{"formula": "tetragonal (P42/nmc) ZrO2 with Ce on 6.25% of the cation sites, with the dopants filling adjacent cation planes in turn, normal to the polar phase's c axis", "case": "stress-free, Zr30Ce2O64 cell", "xc": "DFT (LDA)", "remark": "not checked against measurements", "mean optical permittivity": 5.75}
{"formula": "alpha-Al2O3", "sg": "R-3c", "case": "Au on Al's site, in its lowest form at each charge", "xc": "DD-r²SCAN", "remark": "not checked against measurements", "transition level above valence band (-1/-2) [eV]": 5.26, "pressure coefficient of the transition level's height above the valence band (-1/-2) [meV/GPa]": 19, "pressure coefficient of the transition level's depth below the conduction band (-1/-2) [meV/GPa]": 31}
{"formula": "free-standing (001) slab of polar orthorhombic (Pca21) HfO₂ with 8 cation layers", "case": "polar axis along c, bare slab, optimized in-plane lattice constants, areas and face labels from the as-cut cell and its polarization", "xc": "r²SCAN+rVV10", "remark": "not checked against measurements; the film left that phase as it relaxed, and what it became depends on the search", "spacing between cation layers 1 and 2 (counted from the polarization's positive face) [Å]": 2.614, "spacing between cation layers 2 and 3 (counted from the polarization's positive face) [Å]": 2.676, "spacing between cation layers 3 and 4 (counted from the polarization's positive face) [Å]": 2.619, "spacing between cation layers 4 and 5 (counted from the polarization's positive face) [Å]": 2.660, "spacing between cation layers 5 and 6 (counted from the polarization's positive face) [Å]": 2.619, "spacing between cation layers 6 and 7 (counted from the polarization's positive face) [Å]": 2.676}
{"formula": "amorphous InGaZnO₄ with a low mass density of 5.53 g cm⁻³", "case": "O atom (bonded to 1 In, 1 Ga and 1 Zn; to 2 In, 1 Ga and 1 Zn without the defect; 2.40 Å from the defect) at an O vacancy holding one H (charge -1; as H on metal; the missing O was bonded to 1 In and 2 Zn; nearest metals Zn at 1.2 Å, In at 1.9 Å, Zn at 2.1 Å, Ga at 3.1 Å and Zn at 3.7 Å)", "xc": "DFT-r2SCAN", "remark": "not checked against measurements; a learned potential made the glass; metals trap two of the electrons, and in HSE06 such forms are almost never as stable as charge +1; includes a lasting rearrangement of the glass; without the cell's charged background, about 0.2 eV higher per unit of positive charge; with the core hole its sign may differ", "initial-state O 1s binding-energy shift (relative to its element's mean in the defect-free film) [eV]": 0.09, "initial-state O 1s binding-energy shift (relative to the same atom without the defect) [eV]": 0.20}
{"formula": "intermediate of the gas-phase ligand exchange Co(tmeda)Cl2 + AlH3 → CoH(tmeda)Cl + AlH2Cl", "case": "quartet, with both the old and the new bonds; tmeda: tetramethylethylenediamine", "xc": "ωB97X-D3(BJ)", "Al-Cl distance (bond that the reaction forms) [Å]": 2.24, "Al-Cl Mayer bond order (bond that the reaction forms)": 0.74}
{"formula": "InGaZnO₄ (R3m) containing 3.1×10²¹ cm⁻³ of Al_Zn defects (25% of Zn sites)", "case": "layered Ga/Zn ordering, periodically repeated neutral impurities, r2SCAN lattice of the pure host crystal, spin-orbit coupling not included", "xc": "HSE06 on r²SCAN geometries", "remark": "this method missed its lab check", "optical effective mass along c (undoped host with as many electrons in rigid bands) [m_e]": 1.05, "optical effective mass perpendicular to c (undoped host with as many electrons in rigid bands) [m_e]": 0.532}
{"formula": "4H-silicon carbide", "sg": "P6₃mc", "case": "substitutional P on the C site complexed with the N interstitial, 4H polytype, charge 0, C1 symmetry, local vibrational mode: the highest of 2 found about its light atoms, an asymmetric C-N-Si stretch", "xc": "PBEsol at r²SCAN's lattice", "harmonic wavenumber [cm-1]": 1307}
{"formula": "hydrogenated amorphous silicon carbonitride (SiCN:H) with 39% H (modelled as Si36N22C28H54)", "case": "reaction Si-N + HF → Si-F + H-N of one molecule with one Si-N bond, at one 1.76 Å bond picked for a low transition state, with the attacked Si bonded to 1 H, 1 N and 2 C, and the leaving N to 3 Si at angles of 106° and 117° to the bond, in the product", "xc": "r²SCAN+rVV10", "remark": "the glass is a bond-switching model", "distance from the attacked Si to the leaving N [Å]": 2.96, "distance from the attacked Si to the molecule's F [Å]": 1.63, "distance from the molecule's F to the transferred H [Å]": 3.02, "distance from the leaving N to the transferred H [Å]": 1.01}
{"formula": "beta-silicon nitride", "sg": "P6₃/m", "case": "missing Si atom complexed with the O interstitial, charge +3, spin 1/2, about C1 symmetry, nucleus: N with 1 N at 1.35 Å and 2 Si at 1.79 to 1.89 Å, 1.35 Å from the atom with the most spin", "xc": "r²SCAN on HSE06 geometries", "quadrupole coupling eQVzz/h of ¹⁴N [MHz]": 5.11, "net spin on the atom (in its Voronoi cell) [electrons]": 0.233}
{"formula": "(Al,Si):ZrO₂, tetragonal P42/nmc, 6.25% Al plus 3.12% Si cation-site substitution with compensating vacancies on 1.56% of O sites", "case": "σ = 0, single SQS configuration, Zr₂₉Al₂SiO₆₃", "xc": "DFT-r2SCAN", "remark": "not checked against measurements; the tetragonal cell is distorted, and is tetragonal only on average", "calculated band gap (counting any defect levels) [eV]": 4.40}
{"formula": "iridium", "sg": "Fm-3m", "case": "isolated 0.89 nm thick (111) slab, 4 ML, T = 300 K, I ∥ [10-1]", "xc": "RPBE on rescaled r²SCAN geometries", "remark": "not checked against measurements", "ballistic conductance per width [G₀/nm]": 19.2, "ballistic conductance per cross-sectional area [×10¹⁵ S/m²]": 1.65, "ratio to the bulk's ballistic conductance per area": 0.830, "ratio to the bulk's conductivity (at the same constant relaxation time)": 0.654}
{"formula": "orthorhombic Pca2₁ HfO₂ with Zr on 75% of cation sites, the dopants ordered in consecutive neighbouring cation planes perpendicular to the polar phase's b axis", "case": "σ = 0, Zr₂₄Hf₈O₆₄ cell, uniform +P → tetragonal → −P switching", "xc": "DFT (LDA)", "remark": "the same calculation in r2SCAN+rVV10 missed its lab check; real films switch at far lower fields", "intrinsic coercive field from the path's steepest slope (forward) [MV/cm]": 12.9, "intrinsic coercive field from the path's steepest slope (backward) [MV/cm]": 12.9}
{"formula": "Ti_W + H adatom pair in a suspended 2H-WS₂ monolayer", "xc": "r²SCAN+rVV10+SOC", "remark": "depends on the cell's size; the same atoms are lower as another defect; such values missed their lab check", "transition level above valence band (+1/0) [eV]": -0.29, "transition level below conduction band (+1/0) [eV]": 2.00, "transition level relative to the vacuum level (+1/0) [eV]": -6.01}
{"formula": "gas-phase reaction Ti(tBu)(NMe2)3 → TiH(NMe2)3 + Me2C=CH2", "xc": "transition-state theory on CCSD(T)//PBE0-D3(BJ)", "remark": "not checked against measurements", "log10 of the high-pressure rate constant in s⁻¹ (200 °C)": -4.1, "log10 of the high-pressure rate constant in s⁻¹ (300 °C)": -1.1, "log10 of the high-pressure rate constant in s⁻¹ (400 °C)": 1.0}
{"formula": "3-atom Cu cluster on the bare, p(2×2)-reconstructed Si(100) surface with buckled dimers", "case": "putative global minimum, unreacted with the surface", "xc": "r²SCAN+rVV10", "remark": "this method missed its lab check; may include a change of the surface itself; an atom lies within the surface", "energy to detach one atom as an isolated adatom [eV]": 0.44}
{"formula": "gas-phase dissociation BMe2(OSiH3) → BMe2 + SiH3O", "xc": "CCSD(T)//ωB97X-D3(BJ)", "remark": "not checked against measurements", "bond dissociation energy at 0 K [eV]": 6.49}
{"formula": "an isolated pair of neutral Kr and Cd atoms", "case": "lowest electronic state found, classical scattering by the repulsive part of the potential, Cd striking Kr at rest, by laboratory energy", "xc": "scalar-relativistic r²SCAN", "remark": "not checked against measurements", "nuclear stopping cross section (at 234 eV) [eV Å²]": 565, "nuclear stopping cross section (at 702 eV) [eV Å²]": 1060, "nuclear stopping cross section (at 2341 eV) [eV Å²]": 2000, "nuclear stopping cross section (at 7024 eV) [eV Å²]": 3120}
{"formula": "loss of one H atom from adsorbed MoH(CO)3 to the Mo(110) surface, leaving Mo(CO)3* and H*", "xc": "optB88-vdW//rev-vdW-DF2", "remark": "this method puts whole depositions too far uphill", "reaction energy (each species adsorbed separately) [eV]": -0.52}
{"formula": "niobium arsenide", "sg": "I4₁md", "case": "isolated 1.18 nm thick (001) slab, 8-atomic-layer asymmetric slab, ordered O adsorption on the Nb-terminated top side at 8.3 × 10¹⁴ atoms/cm², 300 K, conduction along the high-conductance in-plane <100> axis", "xc": "PBEsol on rescaled r²SCAN geometries", "remark": "not checked against measurements", "ballistic conductance per width [G₀/nm]": 5.30, "ballistic conductance per cross-sectional area [×10¹⁵ S/m²]": 0.351, "ratio to the bulk's ballistic conductance per area": 6.47, "ratio to the bulk's conductivity (at the same constant relaxation time)": 5.95, "ratio to the clean film's ballistic conductance (along the same crystal direction)": 0.961}
{"formula": "rhodium interstitial in amorphous Cu₅₀Zr₅₀", "case": "starting positions at the largest voids, after relaxation, mean over sites", "xc": "DFT-r2SCAN", "remark": "this method missed its lab check; a learned potential made the glass; other atoms move most in some hops; single hops understate the barrier to diffusion", "barrier of the easiest single hop [eV]": 0.79}
{"formula": "the aqueous cleavage of the Ge-H bond of GeH(GeH3)2-H (a cluster model of germanium) by HF", "case": "3 further explicit waters, etchant at 1 mol/L, direct path with no adduct", "xc": "ωB97M-V/SMD//B3LYP-D4", "remark": "this method missed its lab check; ωB97M-V's barriers for Ge and SiGe are far above those from measured etch rates", "gas-phase electronic part of the Gibbs energy barrier at 25 °C [kJ/mol]": 128.7, "continuum solvation part of the Gibbs energy barrier at 25 °C [kJ/mol]": -27.6, "zero-point part of the Gibbs energy barrier at 25 °C [kJ/mol]": -5.3, "thermal enthalpy part of the Gibbs energy barrier at 25 °C [kJ/mol]": 1.5, "entropic (-TΔS) part of the Gibbs energy barrier at 25 °C [kJ/mol]": 48.1}
{"formula": "an extra Al atom in amorphous Ga2O3", "case": "charge +1, mean over cells", "xc": "DFT-r2SCAN", "remark": "a learned potential made the glass; charge or spin leaves the guest in some cells", "Bader charge of Al (at the start of migration) [e]": 2.58, "net spin moment (at the start of migration) [μB]": 0, "distance from Al to its nearest atom (at the start of migration) [Å]": 1.77, "strain energy of the glass (at the start of migration) [eV]": 7.38}
{"formula": "vacuum-separated Hf₀.₅Zr₀.₅O₂ (110) slab containing 8 cation planes and constructed from the tetragonal structure (space group P42/nmc)", "case": "indexed on a 3.6 × 3.6 × 5.2 Å cell, Hf and Zr in alternate planes, in-plane lattice relaxed, with areas as cut, bare", "xc": "one-shot HSE06 on r²SCAN+rVV10 orbitals and geometries", "remark": "not checked against measurements; the k-mesh can miss a band edge", "ionisation energy (mean of both faces) [eV]": 8.41, "electron affinity (mean of both faces) [eV]": 3.16, "calculated band gap (counting any surface states) [eV]": 5.26}
{"formula": "2H-MoS2", "sg": "P63/mmc", "case": "Pb on Mo's site, in the growth that favours it most, with chemical potentials relative to the elements of -1.34 eV for Pb and -2.97 eV for Mo", "xc": "r²SCAN+rVV10 with HSE06 band edges", "remark": "not converged with the cell's size; not checked against measurements", "formation energy with Fermi level at valence band top (charge +2) [eV]": 5.32}